DFT results

Q: What does r2SCAN give for a Ga atom (with a share of the trapped electrons; neighbours O at 1.90, 1.94 and 1.97 Å; nearest metal Zn at 2.40 Å; 1.92 Å from the defect) at an O vacancy holding one H (charge -1; as H on metal; the missing O was bonded to 2 Ga and 1 Zn; nearest metals Zn at 1.8 Å, Ga at 1.9 Å, Ga at 2.1 Å, Zn at 2.7 Å and Ga at 3.4 Å) in amorphous gallium zinc oxide with an atomic Ga:Zn ratio of 1:2 (remark: a learned potential made the glass; metals trap two of the electrons, and in HSE06 such forms are almost never as stable as charge +1)?
A: The gain of s electrons in the atom's sphere (relative to the same atom without the defect) is 0.18.

Q: What does r2SCAN give for a Zn atom (with a share of the trapped electrons; neighbours O at 1.98, 2.04 and 2.09 Å; nearest metal Zn at 2.44 Å; 2.46 Å from the defect) at interstitial H (charge -1; as a hydroxyl; nearest metals Zn at 2.4 Å, Zn at 2.5 Å, Zn at 2.5 Å, Zn at 2.8 Å and Zn at 3.1 Å) in amorphous gallium zinc oxide with an atomic Ga:Zn ratio of 1:5 (remark: a learned potential made the glass; it may ionize in a larger cell; metals trap two of the electrons, and in HSE06 such forms are almost never as stable as charge +1)?
A: The gain of s electrons in the atom's sphere (relative to the same atom without the defect) is 0.12.

Q: What does r2SCAN give for a Zn atom (with a share of the trapped electrons; neighbours O at 1.95, 2.02 and 2.03 Å; nearest metal Ga at 2.53 Å; 1.72 Å from the defect) at an O vacancy (charge 0; the missing O was bonded to 1 Ga and 3 Zn; nearest metals Ga at 1.6 Å, Zn at 1.7 Å, Zn at 1.9 Å, Zn at 2.4 Å and Zn at 3.4 Å) in amorphous indium gallium zinc oxide with an atomic ratio of In:Ga:Zn = 2:1:3 (remark: a learned potential made the glass)?
A: The gain of s electrons in the atom's sphere (relative to the same atom without the defect) is 0.06.

Q: What does r2SCAN give for a Ga atom (with a share of the trapped electrons; neighbours O at 1.86, 1.89 and 1.90 Å; nearest metal Ga at 2.35 Å; 1.77 Å from the defect) at an O vacancy holding one H (charge -1; as H on metal; the missing O was bonded to 3 Ga; nearest metals Ga at 1.8 Å, Ga at 1.8 Å, Ga at 1.9 Å, Zn at 3.6 Å and Ga at 3.6 Å) in amorphous gallium zinc oxide with an atomic Ga:Zn ratio of 5:1 (remark: a learned potential made the glass; metals trap two of the electrons)?
A: The gain of s electrons in the atom's sphere (relative to the same atom without the defect) is 0.12.

Q: What does r2SCAN give for a Ga atom (with a share of the trapped electrons; neighbours O at 1.83, 1.85 and 1.85 Å; nearest metal In at 2.79 Å; 1.63 Å from the defect) at an O vacancy with one H 4.3 Å away (charge -1; as H on metal; the missing O was bonded to 1 In and 2 Ga; the metals nearest to the vacant site are Ga at 1.6 Å, Ga at 1.7 Å, In at 1.8 Å, Ga at 2.7 Å and Ga at 4.2 Å) in amorphous indium gallium oxide with an atomic In:Ga ratio of 1:1 (remark: a learned potential made the glass; metals trap two of the electrons, and in HSE06 such forms are almost never as stable as charge +1)?
A: The gain of s electrons in the atom's sphere (relative to the same atom without the defect) is 0.05.

Q: What does r2SCAN give for a Ga atom (with a share of the trapped electrons; neighbours O at 1.88, 1.92 and 1.99 Å; nearest metal Zn at 2.55 Å; 1.58 Å from the defect) at an O vacancy with one H 3.1 Å away (charge -1; as H on metal; the missing O was bonded to 1 Ga and 2 Zn; the metals nearest to the vacant site are Zn at 1.6 Å, Ga at 1.6 Å, Zn at 2.2 Å, Zn at 2.6 Å and In at 3.3 Å) in amorphous indium gallium zinc oxide with an atomic ratio of In:Ga:Zn = 2:1:1 (remark: a learned potential made the glass; the structure isn't a minimum in HSE06; it may ionize in a larger cell; metals trap two of the electrons, and in HSE06 such forms are almost never as stable as charge +1)?
A: The gain of s electrons in the atom's sphere (relative to the same atom without the defect) is 0.13.

Task: estimate the r2SCAN result for an In atom (with a share of the trapped electrons; neighbours O at 2.11, 2.17, 2.24, 2.46 and 2.46 Å; nearest metal Ga at 2.56 Å; 2.75 Å from the defect) at interstitial H (charge -1; as a hydroxyl; nearest metals In at 2.4 Å, Ga at 2.5 Å, Ga at 2.7 Å, In at 2.8 Å and In at 2.8 Å) in amorphous indium gallium zinc oxide with an atomic ratio of In:Ga:Zn = 1:4:1 (remark: a learned potential made the glass; metals trap two of the electrons, and in HSE06 such forms are almost never as stable as charge +1; includes a lasting rearrangement of the glass).
Answer: gain of s electrons in the atom's sphere (relative to the same atom without the defect) 0.11

Q: What does r2SCAN give for an In atom (with a share of the trapped electrons; neighbours O at 2.15, 2.23, 2.25 and 2.37 Å; nearest metal In at 3.02 Å; 3.83 Å from the defect) at interstitial H (charge -1; as a hydroxyl; nearest metals In at 2.6 Å, In at 2.8 Å, In at 2.8 Å, In at 2.8 Å and In at 3.2 Å) in amorphous In-Zn oxide (In:Zn = 2:1) (remark: a learned potential made the glass; it may ionize in a larger cell; metals trap two of the electrons, and in HSE06 such forms are almost never as stable as charge +1; includes a lasting rearrangement of the glass)?
A: The gain of s electrons in the atom's sphere (relative to the same atom without the defect) is 0.13.

Q: What does r2SCAN give for a Ga atom (with a share of the trapped electrons; neighbours O at 1.88, 1.99, 2.03 and 2.08 Å; nearest metal In at 2.74 Å; 1.72 Å from the defect) at an O vacancy (charge 0; the missing O was bonded to 1 In and 2 Ga; nearest metals In at 1.6 Å, Ga at 1.7 Å, Ga at 2.4 Å, Ga at 3.2 Å and Ga at 3.7 Å) in amorphous indium gallium oxide with an atomic In:Ga ratio of 1:2 (remark: a learned potential made the glass)?
A: The gain of s electrons in the atom's sphere (relative to the same atom without the defect) is 0.09.

Task: estimate the r2SCAN result for an In atom (with a share of the trapped electrons; neighbours O at 2.10, 2.12 and 2.15 Å; nearest metal In at 2.72 Å; 2.02 Å from the defect) at an O vacancy (charge 0; the missing O was bonded to 3 In; nearest metals In at 1.8 Å, In at 2.0 Å, In at 2.5 Å, Zn at 3.4 Å and Ga at 3.5 Å) in amorphous indium gallium zinc oxide with an atomic ratio of In:Ga:Zn = 2:3:1 (remark: a learned potential made the glass).
Answer: gain of s electrons in the atom's sphere (relative to the same atom without the defect) 0.16

Task: estimate the r2SCAN result for an In atom (with a share of the trapped electrons; neighbours O at 2.06, 2.13, 2.16 and 2.21 Å; nearest metal In at 3.02 Å; 2.19 Å from the defect) at an O vacancy (charge 0; the missing O was bonded to 3 In; nearest metals In at 1.8 Å, In at 1.9 Å, In at 2.2 Å, Zn at 3.4 Å and Zn at 3.5 Å) in amorphous indium zinc oxide with an atomic In:Zn ratio of 5:1 (remark: a learned potential made the glass; it may ionize in a larger cell; includes a lasting rearrangement of the glass).
Answer: gain of s electrons in the atom's sphere (relative to the same atom without the defect) 0.05